DFT results

Crystal & System & Method & Remark & O 1s binding energy shift in the initial-state approximation, relative to the O mean in the pristine film [eV] & O 1s binding energy shift without final-state effects, relative to the same atom in the absence of the defect [eV] \\
\hline
low-density non-crystalline InGaZnO4 (mass density 5.53 g/cm³) & O atom (bonded to 1 In, 1 Ga and 2 Zn; 3.22 Å from the defect) at interstitial H (charge +1; as a hydroxyl; nearest metals Ga at 2.3 Å, In at 2.8 Å, In at 2.9 Å, In at 3.2 Å and In at 3.3 Å) & DFT (r2SCAN) & not checked against measurements; a learned potential made the glass; without the cell's charged background, about 0.2 eV higher per unit of positive charge; with the core hole its sign may differ & 0.78 & 0.29 \\